Simulation summary

* P4mm PbTiO3(001) slab between two SrO-terminated SrRuO3(001) electrodes held at the same potential, 17-cation-layer film, TiO2 termination, SrRuO3 (cubic perovskite) strained to the film lattice, abrupt monodomain model: PBEsol with a finer k-mesh on r²SCAN+rVV10 geometries (remark: the same calculation in HSE06 missed its lab check; sensitive to spin; carriers spilled into the film in r2SCAN+rVV10, so barriers and fields reflect a pinned band edge, not the interface) conduction-band offset from the electrode Fermi level (P away from the interface) 1.15 eV, electron Schottky barrier height with polarization pointing toward the interface -0.08 eV, p-type Schottky barrier with polarisation pointing away from the interface 0.44 eV, Φp (P pointing toward the interface) 1.66 eV
* short-circuited ZrB2/wz-Al0.75Sc0.25N/ZrB2 heterostructure (Zr-terminated electrodes, all layers (0001)-oriented), t = 8 cation layers, ordered zigzag chains of minority cations, ZrB2 (AlB2 type) strained to film, monodomain, abrupt interfaces: TASK on r²SCAN+rVV10 geometries (remark: the same calculation in HSE06 missed its lab check; carriers spilled into the film in r2SCAN+rVV10, so barriers and fields reflect a pinned band edge, not the interface) conduction-band offset from the electrode Fermi level (P away from the interface) 0.14 eV, electron Schottky barrier height with polarization pointing toward the interface 2.34 eV, p-type Schottky barrier with polarisation pointing away from the interface 4.80 eV, Φp (P pointing toward the interface) 2.60 eV
* (001)-oriented polar orthorhombic Hf0.5Zr0.5O2 (space group Pca2_1) between short-circuited (110)-oriented molybdenum electrodes, 8 cation planes thick, ordered alloy, bcc Mo strained to fit the film, abrupt single-domain model, polarization counted from cubic fluorite, with Nb in place of all the outermost cations and 1/2 O added for each outermost cation at its top interface, polarized toward the top interface: PBEsol on r²SCAN+rVV10 geometries (remark: the same calculation in HSE06 missed its lab check) conduction-band offset from the electrode Fermi level (P away from the interface) 1.41 eV, electron Schottky barrier height with polarization pointing toward the interface 1.39 eV, p-type Schottky barrier with polarisation pointing away from the interface 2.62 eV, Φp (P pointing toward the interface) 2.64 eV
* zero-bias junction of w-Al0.67Sc0.33N(0001) with Ta-terminated TaC(111) on both sides, 8 cation planes in the film, cation-ordered with zigzag chains of the minority species, lattice mismatch taken up by straining the rock-salt TaC, sharp-interface monodomain model: spin-polarized r²SCAN+rVV10 on geometries relaxed without spin (remark: the same calculation in HSE06 missed its lab check; carriers spilled into the film in r2SCAN+rVV10, so barriers and fields reflect a pinned band edge, not the interface) conduction-band offset from the electrode Fermi level (P away from the interface) 0.87 eV, electron Schottky barrier height with polarization pointing toward the interface -0.37 eV, p-type Schottky barrier with polarisation pointing away from the interface 2.05 eV, Φp (P pointing toward the interface) 3.29 eV
* tetragonal P4mm BaTiO3(001) ferroelectric capacitor with Fe(001) electrodes under short-circuit boundary conditions, ferroelectric thickness 17 cation layers, BaO terminal planes, bcc iron contacts strained to match the film, ideally abrupt interfaces, one domain: PBEsol on r²SCAN+rVV10 geometries (remark: the same calculation in HSE06 missed its lab check; sensitive to the k-mesh; carriers spilled into the film in r2SCAN+rVV10, so barriers and fields reflect a pinned band edge, not the interface) conduction-band offset from the electrode Fermi level (P away from the interface) -0.22 eV, electron Schottky barrier height with polarization pointing toward the interface -0.24 eV, p-type Schottky barrier with polarisation pointing away from the interface 2.03 eV, Φp (P pointing toward the interface) 2.04 eV
* (001)-oriented polar orthorhombic Hf0.5Zr0.5O2 (space group Pca2_1) between short-circuited (110)-oriented tungsten electrodes, 8 cation planes thick, ordered alloy, bcc W strained to fit the film, abrupt single-domain model, polarization counted from cubic fluorite, with 1/2 O removed and 1/2 F added for each outermost cation at its top interface, polarized away from the top interface: RPBE on r²SCAN+rVV10 geometries (remark: the same calculation in HSE06 missed its lab check) conduction-band offset from the electrode Fermi level (P away from the interface) 1.21 eV, electron Schottky barrier height with polarization pointing toward the interface 1.68 eV, p-type Schottky barrier with polarisation pointing away from the interface 2.96 eV, Φp (P pointing toward the interface) 2.48 eV
* (001)-oriented polar orthorhombic HfO2 (space group Pca2_1) between short-circuited (110)-oriented vanadium electrodes, 8 cation layers in the film, V (bcc, Im-3m) strained to the film's in-plane lattice, sharp-interface monodomain model, P defined with respect to cubic fluorite: PBEsol on r²SCAN+rVV10 geometries (remark: the same calculation in HSE06 missed its lab check) conduction-band offset from the electrode Fermi level (P away from the interface) 1.15 eV, electron Schottky barrier height with polarization pointing toward the interface 0.87 eV, p-type Schottky barrier with polarisation pointing away from the interface 3.21 eV, Φp (P pointing toward the interface) 3.49 eV
* ferroelectric orthorhombic (Pca2_1) Hf0.5Zr0.5O2(001) sandwiched between NbN(110) electrodes under short-circuit conditions, thickness: 8 cation planes, alloy: ordered, electrodes: NbN (B1) strained to the film, model: abrupt single-domain, P reference: cubic fluorite: TASK on r²SCAN+rVV10 geometries (remark: the same calculation in HSE06 missed its lab check) conduction-band offset from the electrode Fermi level (P away from the interface) 2.05 eV, electron Schottky barrier height with polarization pointing toward the interface 0.58 eV, p-type Schottky barrier with polarisation pointing away from the interface 3.27 eV, Φp (P pointing toward the interface) 4.74 eV
* (001)-oriented polar orthorhombic HfO2 (space group Pca2_1) between short-circuited (111)-oriented palladium electrodes, single-domain film of 8 cation layers, sharp interfaces, fcc Pd electrodes strained to the film lattice, P relative to cubic fluorite: HSE06 band edges on the r²SCAN+rVV10 line-up (remark: this method missed its lab check; the electrode is strained by up to 5.3%; an electrode reconstructed) conduction-band offset from the electrode Fermi level (P away from the interface) 3.23 eV, electron Schottky barrier height with polarization pointing toward the interface 3.65 eV, p-type Schottky barrier with polarisation pointing away from the interface 2.95 eV, Φp (P pointing toward the interface) 2.53 eV
* tetragonal P4mm BaTiO3(001) ferroelectric capacitor with Pt(001) electrodes under short-circuit boundary conditions, 17 cation-containing layers, TiO2 facing the electrodes, film at -1% equibiaxial strain, face-centred cubic Pt strained into registry with it, atomically abrupt, monodomain: TASK on r²SCAN+rVV10 geometries (remark: the same calculation in HSE06 missed its lab check; sensitive to the k-mesh; carriers spilled into the film in r2SCAN+rVV10, so barriers and fields reflect a pinned band edge, not the interface) conduction-band offset from the electrode Fermi level (P away from the interface) 0.60 eV, electron Schottky barrier height with polarization pointing toward the interface -0.32 eV, p-type Schottky barrier with polarisation pointing away from the interface 2.04 eV, Φp (P pointing toward the interface) 2.96 eV
* (111)-oriented polar orthorhombic Hf0.5Zr0.5O2 (space group Pca2_1) between short-circuited (0001)-oriented ruthenium electrodes, 6 cation planes thick, ordered alloy, hcp Ru strained to fit the film, abrupt single-domain model, polarization counted from cubic fluorite, with 1/4 O removed for each outermost cation at its top interface, polarized away from the top interface: PBEsol on r²SCAN+rVV10 geometries (remark: the same calculation in HSE06 missed its lab check) conduction-band offset from the electrode Fermi level (P away from the interface) 1.41 eV, electron Schottky barrier height with polarization pointing toward the interface 1.75 eV, p-type Schottky barrier with polarisation pointing away from the interface 2.60 eV, Φp (P pointing toward the interface) 2.26 eV
* a shorted capacitor of polar (Pca21) ZrO2 (001) between Pt(111) electrodes, 8 cation planes thick, fcc Pt strained to fit the film, abrupt single-domain model, polarization counted from cubic fluorite: HSE06 band edges on the r²SCAN+rVV10 line-up (remark: this method missed its lab check; the electrode is strained by up to 5.3%; an electrode reconstructed) conduction-band offset from the electrode Fermi level (P away from the interface) 3.03 eV, electron Schottky barrier height with polarization pointing toward the interface 3.12 eV, p-type Schottky barrier with polarisation pointing away from the interface 2.49 eV, Φp (P pointing toward the interface) 2.40 eV
* a shorted capacitor of tetragonal (P4mm) KNbO3 (001) between SrO-ended SrMoO3(001) electrodes, 17 cation planes thick, ending in NbO2, cubic perovskite SrMoO3 strained to fit the film, abrupt single-domain model: spin-polarized r²SCAN+rVV10 on geometries relaxed without spin (remark: the same calculation in HSE06 missed its lab check; sensitive to the k-mesh; carriers spilled into the film in r2SCAN+rVV10, so barriers and fields reflect a pinned band edge, not the interface; rough, as the potential in the film isn't linear) conduction-band offset from the electrode Fermi level (P away from the interface) -0.39 eV, electron Schottky barrier height with polarization pointing toward the interface -0.36 eV, p-type Schottky barrier with polarisation pointing away from the interface 2.35 eV, Φp (P pointing toward the interface) 2.31 eV
* a shorted capacitor of tetragonal (P4mm) BaTiO3 (001) between RuO2-ended SrRuO3(001) electrodes, 17 cation planes thick, ending in BaO, at -3% biaxial strain, cubic perovskite SrRuO3 strained to fit the film, abrupt single-domain model: spin-polarized r²SCAN+rVV10 on geometries relaxed without spin (remark: the same calculation in HSE06 missed its lab check; sensitive to the k-mesh; sensitive to spin; carriers spilled into the film in r2SCAN+rVV10, so barriers and fields reflect a pinned band edge, not the interface) conduction-band offset from the electrode Fermi level (P away from the interface) 1.19 eV, electron Schottky barrier height with polarization pointing toward the interface -0.01 eV, p-type Schottky barrier with polarisation pointing away from the interface 1.10 eV, Φp (P pointing toward the interface) 2.30 eV
* Ta(110)/wz-GaN(0001)/Ta(110) heterostructure under short-circuit conditions, 8 cation planes thick, bcc Ta strained to fit the film, single domain: PBEsol with a finer k-mesh on r²SCAN+rVV10 geometries (remark: the same calculation in HSE06 missed its lab check; an interface reacted; carriers spilled into the film in r2SCAN+rVV10, so barriers and fields reflect a pinned band edge, not the interface; in GaN, electron barriers came out too high and hole barriers too low) conduction-band offset from the electrode Fermi level (P away from the interface) -0.51 eV, electron Schottky barrier height with polarization pointing toward the interface 0.75 eV, p-type Schottky barrier with polarisation pointing away from the interface 2.38 eV, Φp (P pointing toward the interface) 1.13 eV
* a shorted capacitor of wurtzite Al0.67Sc0.33N (0001) between Au(111) electrodes, 8 cation planes thick, ordered alloy with zigzag chains of the rarer cation, fcc Au strained to fit the film, abrupt single-domain model: PBEsol on r²SCAN+rVV10 geometries (remark: the same calculation in HSE06 missed its lab check; an electrode reconstructed) conduction-band offset from the electrode Fermi level (P away from the interface) 1.78 eV, electron Schottky barrier height with polarization pointing toward the interface 1.16 eV, p-type Schottky barrier with polarisation pointing away from the interface 0.80 eV, Φp (P pointing toward the interface) 1.42 eV
* short-circuited TiN(111)/HfO2(100)/TiN(111) heterostructure with Ti-terminated TiN and with HfO2 in the tetragonal P42/nmc phase, 8 cation planes thick, clamped to the polar phase's lattice, pseudocubic indices, fourfold axis in the plane along the polar phase's long axis, rock-salt TiN strained to fit the film, abrupt single-domain model: TASK on r²SCAN+rVV10 geometries (remark: the same calculation in HSE06 missed its lab check) average electron Schottky barrier of the top and bottom interfaces 1.10 eV, ΦBp (mean of top and bottom interfaces) 4.89 eV
* a shorted capacitor of polar (Pca21) HfO2 (111) between Rh(111) electrodes, 6 cation planes thick, fcc Rh strained to fit the film, abrupt single-domain model, polarization counted from cubic fluorite: RPBE on r²SCAN+rVV10 geometries (remark: the same calculation in HSE06 missed its lab check) conduction-band offset from the electrode Fermi level (P away from the interface) 2.18 eV, electron Schottky barrier height with polarization pointing toward the interface 2.27 eV, p-type Schottky barrier with polarisation pointing away from the interface 2.36 eV, Φp (P pointing toward the interface) 2.27 eV
* (001)-oriented polar orthorhombic HfO2 (space group Pca2_1) between short-circuited (0001)-oriented hafnium electrodes, 8 cation layers thick, hcp Hf strained to match the film, abrupt interfaces, single domain, polarization relative to cubic fluorite: TASK on r²SCAN+rVV10 geometries (remark: the same calculation in HSE06 missed its lab check; the electrode is strained by up to 5.6%) conduction-band offset from the electrode Fermi level (P away from the interface) 1.62 eV, electron Schottky barrier height with polarization pointing toward the interface 2.07 eV, p-type Schottky barrier with polarisation pointing away from the interface 4.24 eV, Φp (P pointing toward the interface) 3.79 eV
* WZ AlN(0001) between (0001)-oriented titanium plates with no voltage across them, 8 cation planes thick, hcp Ti strained to fit the film, single domain: PBEsol with a finer k-mesh on r²SCAN+rVV10 geometries (remark: the same calculation in HSE06 missed its lab check; the electrode is strained by up to 5.9%; an interface reacted) conduction-band offset from the electrode Fermi level (P away from the interface) 1.70 eV, electron Schottky barrier height with polarization pointing toward the interface 2.66 eV, p-type Schottky barrier with polarisation pointing away from the interface 2.55 eV, Φp (P pointing toward the interface) 1.59 eV
* a shorted capacitor of tetragonal (P4mm) KNbO3 (001) between TiN(001) electrodes, 17 cation planes thick, ending in KO, rock-salt TiN strained to fit the film, abrupt single-domain model, polarity named as it started: RPBE on r²SCAN+rVV10 geometries (remark: the same calculation in HSE06 missed its lab check; the electrode is strained by up to 6.0%; the film lost most of its polarization as it relaxed; carriers spilled into the film in r2SCAN+rVV10, so barriers and fields reflect a pinned band edge, not the interface; rough, as the potential in the film isn't linear) conduction-band offset from the electrode Fermi level (P away from the interface) -0.50 eV, electron Schottky barrier height with polarization pointing toward the interface -0.49 eV, p-type Schottky barrier with polarisation pointing away from the interface 2.11 eV, Φp (P pointing toward the interface) 2.09 eV
* a shorted capacitor of wurtzite Al0.67Sc0.33N (0001) between SrO-ended SrNbO3(001) electrodes, 8 cation planes thick, ordered alloy with zigzag chains of the rarer cation, cubic perovskite SrNbO3 strained to fit the film, abrupt single-domain model: spin-polarized r²SCAN+rVV10 on geometries relaxed without spin (remark: the same calculation in HSE06 missed its lab check; an electrode reconstructed; carriers spilled into the film in r2SCAN+rVV10, so barriers and fields reflect a pinned band edge, not the interface) conduction-band offset from the electrode Fermi level (P away from the interface) 1.39 eV, electron Schottky barrier height with polarization pointing toward the interface -0.99 eV, p-type Schottky barrier with polarisation pointing away from the interface 1.02 eV, Φp (P pointing toward the interface) 3.40 eV
* shorted metal-ferroelectric-metal structure of Pca2_1 Hf0.5Zr0.5O2(001) with Ta-terminated TaC(111) as top and bottom electrodes, thickness: 8 cation planes, alloy: ordered, electrodes: TaC (B1) strained to the film, model: abrupt single-domain, P reference: cubic fluorite: r²SCAN+rVV10 (remark: the same calculation in HSE06 missed its lab check) conduction-band offset from the electrode Fermi level (P away from the interface) 1.09 eV, electron Schottky barrier height with polarization pointing toward the interface 1.67 eV, p-type Schottky barrier with polarisation pointing away from the interface 3.54 eV, Φp (P pointing toward the interface) 2.96 eV
* t-BaTiO3(001) (space group P4mm) between Co-terminated CoAl(001) electrodes in short circuit, 16 cation planes thick, ending in TiO2 below and BaO above, CsCl-type CoAl strained to fit the film, abrupt single-domain model, polarized toward the top interface: PBEsol on r²SCAN+rVV10 geometries (remark: the same calculation in HSE06 missed its lab check; carriers spilled into the film in r2SCAN+rVV10, so barriers and fields reflect a pinned band edge, not the interface) conduction-band offset from the electrode Fermi level (P away from the interface) 0.39 eV, electron Schottky barrier height with polarization pointing toward the interface -0.20 eV, p-type Schottky barrier with polarisation pointing away from the interface 1.42 eV, Φp (P pointing toward the interface) 2.01 eV